Simulation summary

Q: What does RPBE//rev-vdW-DF2 give for the reaction HI* → H* + I* on Ru(0001) precovered with 1.3 dmpd per nm² (1.59 nm² cell, dmpd: 2,4-dimethylpentadienyl) (remark: any barrier to entering the layer is left out; the saddle is mainly another motion than the bond's breaking)?
A: The Ea,app (from the gas-phase reactant) is 0.12 eV.

Q: What does r2SCAN meta-GGA give for the zirconium–barium complex (Zr_Hf–Ba_Hf) in monoclinic hafnium(IV) oxide [P21/c] (charge -2)?
A: The O Bader charge (one atom, 4.3 Å from the defect center) is -1.33 e and the O Bader charge (one atom, 4.4 Å from the defect center) is -1.33 e.

Task: estimate the HSE06 on r2SCAN+rVV10 geometries result for layered hexagonal (held flat) AlN with Mg on 8.33% of the cation sites and Hf on 8.33% of the cation sites (clamped to the wurtzite phase's (0001) plane at +1% biaxial strain, one quasi-random Al40Mg4Hf4N48 cell) (remark: not checked against measurements).
Answer: ΔEv (Ev minus that of the wurtzite film, anion-referenced) 1.06 eV and energy of the lowest unoccupied state measured from the wurtzite film's, with the anions as the common reference 0.24 eV

Q: What does transition-state theory on HSE06-D3(BJ)//r2SCAN+rVV10 with a ωB97M-V cluster correction give for the etch step (*N)2(*NH)Si(CH3) + HF(g) → (*N)2(*NH)SiF + CH4(g) (HF replacing CH3) on β-Si3N4(0001) with NH2 and NH coverages of 6.0 and 6.0 nm⁻² (1.50 nm² cell) (remark: r2SCAN+rVV10 missed its lab check on barriers; a higher saddle may lie on the way)?
A: The log10 of the elementary-step rate per free surface site in s⁻¹ from the gas at p = 1 Torr and T = 250 °C is -11.8, the log10 of the elementary-step rate per free surface site in s⁻¹ from the gas at p = 1 Torr and T = 600 °C is -5.7, the common logarithm of the rate coefficient in s⁻¹ for crossing the barrier from the adsorbed state at 25 °C is -24.9, the common logarithm of the rate coefficient in s⁻¹ for crossing the barrier from the adsorbed state at 250 °C is -8.5 and the common logarithm of the rate coefficient in s⁻¹ for crossing the barrier from the adsorbed state at 600 °C is 0.3.

Q: What does DFT-LDA give for polar orthorhombic (Pca21) Hf0.5Zr0.5O2 with Gd on 12.5% of the cation sites and compensating vacancies on 3.12% of the O sites (clamped to the polar phase's (111) plane at -2% biaxial strain, in its own lowest orientation, one quasi-random Hf14Zr14Gd4O62 cell) (remark: not checked against measurements)?
A: The energy relative to the polar orthorhombic Pca2_1 film is -0.3 meV per formula unit.

Task: estimate the r2SCAN with HSE06 band edges result for cerium at the indium position (Ce_In) in monoclinic ordered In0.125Al0.875N [Cm] (an ordered alloy) (remark: not checked against measurements).
Answer: zero-phonon line for hole capture in charge state 0 2.96 eV, reorganisation energy λ for hole capture by a centre of charge 0 0.54 eV, ⟨ħω⟩ (h⁺ capture, initial q = 0) 85 meV, lower-bound Huang-Rhys factor for capture of a hole by the defect with charge 0 6.3, classical barrier height Eb for nonradiative h⁺ capture at q = 0 2.72 eV and 300 K emission peak width (FWHM) for capture of a VBM hole by the 0 charge state 0.52 eV

Task: estimate the HSE06 hybrid DFT result for O interstitial near the amorphous HfO2/amorphous SiO2 interface (4.0 Å into the amorphous SiO2 from interface 1, bonded to 2 O at charge +2, bonded to 3 Hf at charge -2) (remark: one site in one model; the defect moves or rebonds away from this site; not converged with the cell's size; its depth differs with its charge; this method missed its lab check).
Answer: defect level (0/-2) above EV of a-HfO2 1.57 eV, Ec − E(0/-2), amorphous HfO2 3.98 eV, defect level (0/-2) above EV of a-SiO2 2.35 eV and Ec − E(0/-2), amorphous SiO2 5.12 eV

Task: estimate the PBEsol on HSE06 geometries result for a Si vacancy (charge 0; 7.7 Å into the Si0.5Ge0.5 from the interface; nearest its centre are Ge at 2.0 Å, Si at 2.1 Å and Si at 2.1 Å) in a stack of heteroepitaxial Si0.5Ge0.5 on Si(001) constrained to the substrate's in-plane lattice constant (remark: atoms' shifts narrowly missed their lab check; one small model of the interface).
Answer: initial-state contribution to the defect-induced Ge 2p binding-energy shift of an atom 2.0 Å from the defect's center 0.09 eV, defect-induced ΔEB(Si 2p) (initial state, averaged over 2 atoms 2.1 Å from the defect center) 0.40 eV, initial-state contribution to the defect-induced Ge 2p binding-energy shift of an atom 2.1 Å from the defect's center 0.02 eV, initial-state contribution to the defect-induced Si 2p binding-energy shift of an atom 3.5 Å from the defect's center 0.31 eV, defect-induced ΔEB(Ge 2p) (initial state, averaged over 2 atoms 3.5 Å from the defect center) 0.11 eV and initial-state contribution to the defect-induced Si 2p binding-energy shift of an atom 3.6 Å from the defect's center 0.26 eV

Task: estimate the PBEsol ΔSCF on r2SCAN+rVV10 geometries result for an F atom (in F3S, which has no bond to the surface; bonded to S; F-S 1.58 Å; one of 2 alike) of reacted SF6 (split into F3S (with no bond to the surface), 2 × F (on In) and F (on P)) on pristine InP(110) (coverage 0.68 per nm²) (remark: its lab check passed, but had no case like this; other products may be lower; less sure, as electrons probably drifted into a level that the hole pulls down).
Answer: EB(F 1s) (adsorbate-free surface E_vac = 0, calibrated to one experimental line) 692.71 eV

Q: What does DD-r2SCAN give for iron at the hafnium position (Fe_Hf) in ordered Hf0.5Zr0.5O2 [Pc] (net spin 6 μB at charge 0 and 5 μB at charge -1) (remark: the same atoms are lower as another defect; the spin is unsure; the carrier changes its orbital on the way; the host also self-traps holes; from an extrapolated curve; such barriers missed their lab check, and real ones can be far lower)?
A: The hole capture barrier Eb (classical, CCD, initial charge state q = -1) is 0.00 eV.

Q: What does r2SCAN+rVV10 give for a shorted capacitor of tetragonal (P4mm) BaTiO3 (001) between Pt(001) electrodes (17 cation planes thick, ending in TiO2, fcc Pt strained to fit the film, abrupt single-domain model, with Sn in place of all the outermost cations at its top interface, polarized toward the top interface, reached by spontaneous reversal from the opposite polarity, planes counted from the interface that the polarization points away from) (remark: not checked against measurements)?
A: The mean QTAIM charge of the cations in cation plane 13 is 2.28 e, the mean QTAIM charge of the cations in cation plane 14 is 1.57 e, the mean QTAIM charge of the cations in cation plane 15 is 2.27 e, the mean QTAIM charge of the cations in cation plane 16 is 1.58 e and the mean QTAIM charge of the cations in cation plane 17 is 2.26 e.

Task: estimate the r2SCAN on HSE06 geometries result for Cr on Al's site in wurtzite AlN [P63mc] (charge +1, spin 1, about C3v symmetry, nucleus: N with 1 Cr at 1.86 Å and 3 Al at 1.93 to 1.94 Å, 1.86 Å from the atom with the most spin, mean of 3 alike) (remark: in a test radical the isotropic part was over 25% off the all-electron value).
Answer: ¹⁴N isotropic hyperfine coupling constant -2.67 MHz and ¹⁴N anisotropic hyperfine constant b (A∥ = a + 2b) -1.05 MHz

Task: estimate the HISS result for an N vacancy near the pseudomorphic Al0.25Ga0.75N/GaN(0001) interface (1.6 Å into the Al0.25Ga0.75N from interface 2, the N face, (000-1), of GaN against Al0.25Ga0.75N) (remark: one site in one model; the same calculation in HSE06 missed its lab check).
Answer: (+3/+1) charge transition level above the VBM of GaN 0.86 eV, (+1/0) charge transition level above the VBM of GaN 3.61 eV and (0/-1) charge transition level above the VBM of GaN 3.78 eV

Q: What does r2SCAN meta-GGA give for a freestanding nanowire (growth direction [110], diameter 0.48 nm) of tetragonal zirconium trialuminide [I4/mmm] (D023 structure, 6 atoms per repeat, as Al4Zr2) (remark: magnetic here, unlike the bulk, perhaps spuriously; a lower magnetic state may have been missed)?
A: The largest atomic moment, m_max is 0.44 μ_B, the minimum local magnetic moment (negative if antiparallel to the largest) is -0.03 μ_B and the sum of local magnetic moments per 6-atom cell is 0.86 μ_B.

Task: estimate the RPBE//rev-vdW-DF2 result for the elementary step SiH2I2* → SiHI2* + H* on RuSi(110) (CsCl structure, Ru/Si termination) precovered with 12.3 O nm⁻² (0.97 nm² cell) (remark: the layer has a lower arrangement that the search missed; the surface itself rearranges; counts from the reactant's rearranged layer; the search may have missed a lower arrangement of the layer; may include a further rebuilding of the surface).
Answer: Ea,app (from the gas-phase reactant) 1.64 eV

Q: What does optB88-vdW//rev-vdW-DF2 give for the reaction Ir(Cp)* + O* → Ir(cyclo[CCHCHCHCH])* + OH* on Ir(100) (remark: this method puts whole depositions too far uphill; an adsorbate's ring lies on the surface, and has nearly left its metal)?
A: The surface reaction energy ΔE, each adsorbate in its own cell is 0.27 eV.